Computed values

CaHgO2(11-20) surface (P63/mmc, #194), t_film = 7.1 Å; HISS; E_vac − E_CBM: 1.71 eV
Hf2Nb2TiC5 (R3m, #160), tantalum incorporated on the titanium sublattice (Ta_Ti), 1/4 substitution; rMS-RPBEl; density of states N(E) averaged over approximately E_F ± 0.4 eV: 0.278 states/eV per atom
Ta4VC4 (I4/m, #87); r²SCAN; a-axis length: 6.897 Å; unit-cell edge length c: 4.459 Å; crystal density: 12.88 g cm⁻³; mean distance to the closest neighbouring atom: 2.102 Å; mean nearest-neighbour (NN) distance of vanadium for a coordination number of 4: 2.129 Å
Ag14GaSn (Amm2, #38), neutral silver vacancy (V_Ag) (site 2 of 7), pure-element reservoirs, 32-atom supercell; HSE (remark: doubtful: it includes the strain energy of another functional's geometry); formation energy E_f: 0.92 eV
Sn2GeTe2Se2 (C2/m, #12); PET-OMAD-S (machine-learned potential); Hill shear modulus: 16.34 GPa; aggregate Young's modulus Y (VRH): 43.68 GPa; largest normal-mode wavenumber at the simulation cell's Brillouin-zone center: 167.1 cm^-1; mixing enthalpy with respect to C2/m Sn2GeTe4 and C2/m Sn2GeSe4: 12.07 meV per atom; VRH Poisson's ratio: 0.337; polycrystalline longitudinal sound velocity: 3.255 km/s
PdZrAs2, (100)-cut slab, approximately 8 Å thick, indexed in the unit cell of the ordered structure; WC; work function: 4.46 eV
silicon disulfide (SiS2) (P21/c, #14); r2SCAN+D3(BJ); hole effective mass (harmonic mean over directions): 1.511 m₀; Hill shear modulus: 11.16 GPa; aggregate Young's modulus Y (VRH): 27.96 GPa; VRH Poisson's ratio: 0.253
ScNbPt2Sn2(1 0 0) surface (Pmn21, #31), t_film = 8.8 Å; GGA-PBEsol; mean distance to the closest neighbouring atom: 2.629 Å; geometric slab thickness excluding atomic radii: 7.138 Å; shortest interatomic distance d_min: 2.564 Å
In2Ga2STe3 (R3m, #160); HISS; density of states N(E) averaged over approximately E_F ± 0.2 eV: 0.298 states/eV per atom
Zr5ZnSb3 (P63/mcm, #193), cadmium incorporated on the zinc sublattice (Cd_Zn), 1/4 substitution; r²SCAN; density of states N(E) averaged over approximately E_F ± 0.4 eV: 0.485 states/eV per atom
Sc2BiSbTe6 (Pm), sheet, 2 layers; r2SCAN+D3(BJ) (remark: doubtful); E_vac − E_CBM: 5.89 eV
CeNiAl3Si (Cm, #8); PET-OMat-S (machine-learned potential); Hill shear modulus: 61.55 GPa; aggregate Young's modulus Y (VRH): 150.6 GPa; largest normal-mode wavenumber at the simulation cell's Brillouin-zone center: 409.1 cm^-1; mixing enthalpy with respect to Cmcm CeNiAl4 and Cmcm CeNiSi4: -29.66 meV per atom; VRH Poisson's ratio: 0.224; polycrystalline longitudinal sound velocity: 5.896 km/s